Calculated properties

r2SCAN+rVV10 run on Na3AsBr6 (P2_1/c, no. 14) finished: average volume of sodium atoms by Bader partitioning = 9.9 Å³, average volume of arsenic atoms by Bader partitioning = 15.7 Å³, average volume of bromine atoms by Bader partitioning = 37.8 Å³